DFT results

Compound	Space group	Case	Method	Remark	Result
AgMg<sub>2</sub>Ni	Fm-3m	-	PBEsol	-	energy of formation -0.14 eV per atom
NbP<sub>2</sub>Ta	C2	Hf<sub>Ta</sub> center (site 2 of 2), 1 in 9	PBEsol	-	theoretical gap between filled and empty levels 0.000 eV
CsRbHgF6	P3m1	neutral F interstitial, 27-atom cell, from the pure elements	PBEsol	doubtful: the cells may differ in a second way, such as a distortion that only some of them made, so their differences needn't come from the stated change	defect formation energy 0.17 eV
Br<sub>2</sub>Ca<sub>3</sub>Cu<sub>2</sub>O<sub>4</sub>	I4/mmm	freestanding sheet, 1 layer	rVV10	doubtful	work function 5.95 eV
Cd<sub>4</sub>Mg<sub>2</sub>S<sub>2</sub>Se<sub>3</sub>Te	Cm	-	PBEsol+D3(BJ)	doubtful: it includes the strain energy of another functional's geometry	energy of mixing from Mg2Cd4Se5Te and Mg2Cd4S5Te in the Cm structure -3.119 meV/atom
In<sub>2</sub>Sn<sub>5</sub>(100) surface	Immm	5.0 Å film	HSEsol	doubtful: it includes the strain energy of another functional's geometry	surface energy 0.44 J/m²
Al<sub>6</sub>ScTi	P4/mmm	Cd<sub>Al</sub> center (next to 8 Al, 2 Sc and 2 Ti), 1 in 24	r2SCAN	-	lattice constant a 4.033 Å; lattice constant c 8.068 Å; mean distance from the doped site to its 12 nearest neighbours 2.884 Å; change in volume per atom 0.982 %
Mg<sub>3</sub>O<sub>5</sub>SrZn	Cm	-	r2SCAN	doubtful: the cell and its end members may not have kept one structure	energy of mixing from SrMg4O5 and SrZn4O5 in the C2/m structure -12.12 meV/atom
CHf<sub>2</sub>Se	R3m	-	HSE06	-	density of states within about 0.2 eV of the Fermi level 0.105 states/eV per atom
Pd<sub>2</sub>ScY	Fm-3m	-	PBEsol	-	lowest optical phonon at the zone centre (negative if imaginary) 70.08 cm⁻¹
TaMo	-	(001) film, about 11 Å thick ({110} on the underlying cubic axes), with W for the outermost Ta	r2SCAN	-	density of states within about 0.2 eV of the Fermi level 0.554 states/eV per atom
Cr<sub>3</sub>Hf<sub>2</sub>Si	P6<sub>3</sub>/mmc	Nb<sub>Hf</sub> center, 1 in 12	HSE12s	-	density of states within about 0.4 eV of the Fermi level 0.634 states/eV per atom
Ni3Ge2	Pmma	-	PBEsol	-	elastic Debye temperature 447.9 K
GaSrY	P4/nmm	neutral H<sub>i</sub> center, 24-atom cell	r2SCAN	doubtful: the cells may differ in a second way, such as a distortion that only some of them made, so their differences needn't come from the stated change	density of states within about 0.4 eV of the Fermi level 0.451 states/eV per atom
F<sub>6</sub>InMoZn	P312	-	r2SCAN+rVV10	-	hole mass (harmonic mean over directions) 3.756 m_e; largest spin moment on one atom 1.982 μB
Ga<sub>4</sub>La<sub>2</sub>Pd<sub>3</sub>Sn	P-4m2	neutral H<sub>i</sub> center, 30-atom cell	r2SCAN+D3(BJ)-ATM+SOC	-	density of states within about 0.4 eV of the Fermi level 0.469 states/eV per atom
AlSi<sub>2</sub>Ta<sub>5</sub>	I4/mcm	-	PBEsol	-	energy of formation -0.56 eV per atom
stannite-type Cu<sub>2</sub>GeHgS<sub>4</sub>	-	O<sub>S</sub> center, 1 in 16	HSE06	doubtful: it includes the strain energy of another functional's geometry	substitution energy -0.47 eV
CLa<sub>3</sub>Sb	P6<sub>3</sub>/mmc	-	PET-MAD-S 1.6 (machine-learned potential)	-	lowest optical phonon at the zone centre (negative if imaginary) 51.95 cm⁻¹
F<sub>6</sub>RuTl	R-3	Co<sub>Ru</sub> center, 1 in 4	HSE06	-	theoretical gap between filled and empty levels 0.808 eV; net spin moment of the cell 11 μB; largest spin moment on one atom 1.894 μB
InSe<sub>3</sub>Y	P3m1	neutral V<sub>In</sub> center, 35-atom cell	SCAN+rVV10	doubtful	net spin moment of the cell 0.250 μB; largest spin moment on one atom 0.075 μB
Pd3Cd	P63/mmc	-	r2SCAN	-	density of states within about 0.4 eV of the Fermi level 0.803 states/eV per atom; shear modulus (Hill average) 34.50 GPa; Young's modulus (Hill average) 96.19 GPa; elastic constant C11 199.6 GPa; elastic constant C12 147.1 GPa; elastic constant C13 106.7 GPa
Ag<sub>2</sub>CoNb<sub>4</sub>	Cmmm	-	r2SCAN+rVV10	-	volume 16.4 Å³ per atom
As<sub>2</sub>CdHg<sub>4</sub>I<sub>4</sub>	P2<sub>1</sub>	neutral Hg<sub>Cd</sub> center, 44-atom cell	r2SCANh	-	theoretical widest gap near the Fermi level 1.518 eV; theoretical gap between filled and empty levels 1.518 eV
Al<sub>3</sub>Ni<sub>2</sub>Pt	Pmmm	In<sub>Al</sub> center (next to 6 Al, 6 Ni and 2 Pt), 1 in 12	MS-B86bl	-	density of states within about 0.4 eV of the Fermi level 0.409 states/eV per atom
MgTiZn<sub>2</sub>	-	film with its surfaces parallel to the (110) planes, about 9 Å thick, with Ag for the outermost Mg	r2SCAN	doubtful	density of states within about 0.2 eV of the Fermi level 0.494 states/eV per atom; spin polarisation near the Fermi level 34.86 %; largest spin moment on one atom 1.554 μB
NbP<sub>4</sub>Ta<sub>3</sub>	Pmm2	neutral V<sub>P</sub> center (site 3 of 4), 32-atom cell	r2SCAN	-	mean outward shift of the defect site's first shell of neighbours 0.010 Å; largest shift of a host atom 0.061 Å
Hf3Si	Pm-3m	(111) surface, 12.2 Å film	r2SCAN	-	mean distance to the nearest neighbour 2.952 Å; distance between the film's outermost nuclei 9.703 Å; shortest distance between two atoms 2.907 Å
CTi<sub>2</sub>	I4<sub>1</sub>/amd	-	AM05	-	density of states within about 0.4 eV of the Fermi level 0.511 states/eV per atom
AuCuInPt(100) surface	I-4m2	9.9 Å film	r2SCAN+SOC	doubtful	density of states within about 0.2 eV of the Fermi level 0.391 states/eV per atom
F<sub>8</sub>Zn<sub>2</sub>Zr(100) surface	C2/m	9.4 Å film	r2SCAN	-	ionization potential 8.50 eV
CaPd<sub>6</sub>Y	P-6m2	neutral H<sub>i</sub> center, 24-atom cell	optB88-vdW	-	density of states within about 0.4 eV of the Fermi level 0.649 states/eV per atom